DFT results

We ran r²SCAN on HSE06 geometries on a vacancy of B next to a vacancy of N in BN in F-43m (charge +2, spin 1, about C3v symmetry, nucleus: B with 4 N at 1.53 to 1.58 Å, 1.53 Å from the atom with the most spin, mean of 3 alike) (remark: in a test radical the isotropic part was over 25% off the all-electron value) and found that its isotropic hyperfine parameter a for ¹¹B is -9.51 MHz and its axial part b of the boron-11 hyperfine tensor (where A∥ = a + 2b) is 1.06 MHz.